DFT results

DFT (r2SCAN) gives FeRhPt [#63] an ε2 at 3 eV excluding the intraband (Drude) term of 17 and an ε2 at 5 eV excluding the intraband (Drude) term of 5.6. DFT (r2SCAN) gives Cu3Ag2Au3 [#71] an ε2 at 3 eV excluding the intraband (Drude) term of 6.1 and an ε2 at 5 eV excluding the intraband (Drude) term of 4.6. DFT (r2SCAN) predicts that YCuBC [#129] has an ε2 at 0.5 eV excluding the intraband (Drude) term of 25, an ε2 at 0.75 eV excluding the intraband (Drude) term of 17, an ε2 at 1 eV excluding the intraband (Drude) term of 10, an ε2 at 1.25 eV excluding the intraband (Drude) term of 12, an ε2 at 1.5 eV excluding the intraband (Drude) term of 17 and an ε2 at 2 eV excluding the intraband (Drude) term of 14. DFT (r2SCAN) predicts that CaMg2Ga6 [#191] has an ε2 at 3 eV excluding the intraband (Drude) term of 13 and an ε2 at 5 eV excluding the intraband (Drude) term of 4.0.